First-principles data

Within r2SCAN on HSE06 geometries, the Zn–Cr complex (Zn$_{Si}$–Cr$_{i}$) in diamond cubic Si (charge -1, spin 5/2, about C3v symmetry, nucleus: Si with 4 Si at 2.36 Å, 4.59 Å from the atom with the most spin, mean of 3 alike) (remark: the isotropic part lacks core polarization) is found to have a Fermi-contact hyperfine coupling a for silicon-29 of -4.44 MHz and a ²⁹Si anisotropic HFCC A$_{aniso}$ (A∥ = A$_{iso}$ + 2A_aniso) of -0.13 MHz.